First-principles data

orthorhombic MgFeMoO4 (Imma) by r2SCAN+U → volume per atom 11 Å3/atom